trigonal Ba1 Cl6 La1 Na1 in P3, No. 143 / HSE06 / calculated band-gap energy 6.2 eV
cubic Au1 Ge1 Li2 in F-43m, No. 216 / HSE06 / calculated band-gap energy 0.0 eV
monoclinic ordered AgBSe0.5Te1.5 in C2, No. 5 / LDA / calculated band-gap energy 0.9 eV
Al4CO4 in Cmc21, +2.25% uniaxial strain along [001], other dimensions held / EV93 / calculated band-gap energy 4.4 eV
tetragonal Cs2 F5 Mo1 O1 in I4mm, No. 107, -3.6% equibiaxial strain in (001), other strain components zero / PBEsol0 / calculated band-gap energy 3.9 eV
trigonal ordered Ga0.625In0.375N in P3m1, No. 156 / r²SCANh / calculated band-gap energy 1.3 eV
CaMg2As2 in P-3m1, on the lattice of CaMg2P2 / DD-PBE0 / calculated band-gap energy 1.8 eV
rhombohedral B1 Br1 N2 Sr2 in R-3m, No. 166 / M05 / calculated band-gap energy 4.9 eV